First-principles data

- orthorhombic ZrBiO4 (Cmmm, #65): DFT (r2SCAN) elastic constant C44 88.0 GPa, elastic constant C55 64.8 GPa, elastic constant C66 25.0 GPa
- monoclinic GaAg3La (Cm, #8): DFT (r2SCAN) elastic constant C44 4.6 GPa, elastic constant C55 31.9 GPa, elastic constant C66 38.5 GPa, elastic constant C15 -7.4 GPa, elastic constant C25 6.5 GPa, elastic constant C35 16.9 GPa
- triclinic Sm(NH2SO3)3·H2O (P-1, #2): r²SCAN+rVV10 elastic constant C24 -0.9 GPa, elastic constant C25 -0.6 GPa, elastic constant C26 4.9 GPa, elastic constant C34 8.4 GPa, elastic constant C35 -8.9 GPa, elastic constant C36 -2.7 GPa
- La4Ge2Sb (I-42d): DFT (r2SCAN) elastic constant C11 91.3 GPa, elastic constant C12 21.9 GPa, elastic constant C13 33.9 GPa, elastic constant C33 106 GPa, elastic constant C44 24.8 GPa, elastic constant C66 21.8 GPa
- monoclinic Mo2Ta2C3 (C2/m, #12): DFT (r2SCAN) elastic constant C44 128 GPa, elastic constant C55 91.8 GPa, elastic constant C66 216 GPa, elastic constant C15 51.9 GPa, elastic constant C25 20.3 GPa, elastic constant C35 45.0 GPa
- monoclinic NaAsS2 (P2_1/c, #14): DFT (r2SCAN) elastic constant C46 -1.7 GPa
- orthorhombic In9Mg2Ba3 (Immm, #71): DFT (r2SCAN) elastic constant C11 75.2 GPa, elastic constant C12 35.7 GPa, elastic constant C13 20.4 GPa, elastic constant C22 49.4 GPa, elastic constant C23 24.5 GPa, elastic constant C33 63.5 GPa
- monoclinic ordered ZrGe0.5Si0.5 (P2_1/m, #11): DFT (r2SCAN) elastic constant C46 5.3 GPa